Simulation summary

compound, system, functional, remark, result
wurtzite-type Al0.75Sc0.25N containing Si at 6.25% of cation sites and charge-balancing cation vacancies at 2.08% of cation sites, "(0001) film at +2% biaxial strain, one quasi-random Al32Sc12Si3N48 cell", PBEsol, the same calculation in HSE06 missed its lab check, theoretical band gap (counting any defect levels) 2.64 eV
wurtzite GaN co-doped with Be (16.7% of cation sites) and Zr (16.7% of cation sites), "stress-free, one quasi-random Ga32Be8Zr8N48 cell, lowest unconstrained path found for polarization reversal in 48 formula units", HSE06 on r2SCAN+rVV10 geometries, -, theoretical band gap (at the transition state) 3.06 eV
tetragonal (P42/nmc) Hf0.5Zr0.5O2 with Al on 12.5% of the cation sites and compensating vacancies on 3.12% of the O sites, "clamped to the polar phase's (001) plane at -2% biaxial strain, in its own lowest orientation, one quasi-random Hf14Zr14Al4O62 cell", HSE06 on r2SCAN+rVV10 geometries, "not checked against measurements; the tetragonal cell is distorted, and is tetragonal only on average", theoretical band gap (counting any defect levels) 5.45 eV
perovskite-type CaTiO3 in which strontium replaces 6 of the calcium atoms and hafnium replaces 6 of the titanium atoms in 8 formula units, "one quasi-random cell, stress-free, space group P1", DD-PBE0 on r2SCAN+rVV10 geometries, not checked against measurements, theoretical band gap 5.09 eV